Computed values

InB$_3$N$_4$ (No. 6) / PET-MAD-S 1.6 (machine-learned potential) / average volume per atom 8.7 A^3/atom